Computed values

According to r2SCAN, rhombohedral W3B5 (R32) has a volume of 9 Å³ per atom. According to BEEF-vdW, monoclinic Bi2Ge4Se7 (Cm) (compare: mixture) (remark: relaxed again to a volume 9% larger than its try's) has a formation energy in BEEF-vdW of -0.288 eV per atom, a spread of the formation energy over BEEF-vdW's ensemble of 0.038 eV per atom, a spread of the energy above the mixture of its competing phases of 32 meV per atom and a share of the ensemble in which it lies below the mixture of its competing phases of 30 %. According to a learned potential, harmonic, on a structure that the potential relaxed and DFT didn't, rhombohedral Rb11Ag3O5 (R3m) has a lowest optical phonon at Γ (negative if imaginary) by a learned potential of 19 cm⁻¹, a highest phonon at Γ without the LO shift by a learned potential of 294 cm⁻¹, a lowest phonon among the waves that double the cell (negative if imaginary) by a learned potential of 10 cm⁻¹, a most imaginary phonon (negative, or 0 if there is none) by a learned potential of 0 cm⁻¹, a top of the phonon spectrum by a learned potential of 296 cm⁻¹ and a mean phonon frequency by a learned potential of 118 cm⁻¹. According to r²SCAN+rVV10, rhombohedral LuCuZn2Te3Se (R3m) has a magnetic moment of 0.0 μB per atom. According to r2SCAN, cubic ordered GaAs0.25P0.75 (P-43m) has a shear modulus of 55 GPa and a Young's modulus of 136 GPa. At the r2SCAN level, orthorhombic Cu2SiTe2Se (Cmc21) shows a density of 5.62 g/cm³, an energy above competing phases of 63 meV/atom and a cohesive energy of 3.41 eV/atom. At the r2SCAN level, monoclinic ordered Hf0.5Zr0.5O2 (P21) shows a density of 8.20 g/cm³, an energy above competing phases of 19 meV/atom and a cohesive energy of 7.66 eV/atom. At the r²SCAN with the gap of HSE06, with independent particles level, Hg2BeTe3 (Cc) shows a film's extinction coefficient k at 248 nm of 1.65 and a film's refractive index n at 248 nm of 2.44. According to Boltzmann equation in PET-MAD, on a structure that the potential relaxed and DFT didn't, trigonal ordered Ba0.5Sr0.5Te (P-3m1) (temperature: 300) has a share of the lattice thermal conductivity that is tunnelling between modes at 300 K by the Boltzmann equation in a learned potential of 7.03 %, a share of the heat-carrying phonons' scattering that is by four-phonon collisions at 300 K by the Boltzmann equation in a learned potential of 16.0 %, a free path beyond which half of the heat is carried at 300 K by the Boltzmann equation in a learned potential of 23.5 nm, a lattice thermal conductivity along a at 300 K by the Boltzmann equation in a learned potential of 4.94 W/(m K), a lattice thermal conductivity along b at 300 K by the Boltzmann equation in a learned potential of 4.94 W/(m K) and a lattice thermal conductivity along c at 300 K by the Boltzmann equation in a learned potential of 4.99 W/(m K). According to HSE06, tetragonal CdSb2O4 (P42/mbc) has a theoretical least direct gap of 3.73 eV. At the HSE06 level, PtN2 (Pa-3) shows a formation energy of 0.4 eV per atom. At the HSE06 level, Tl3ScSi2Te6 (P-31c) shows a theoretical least direct gap of 1.68 eV.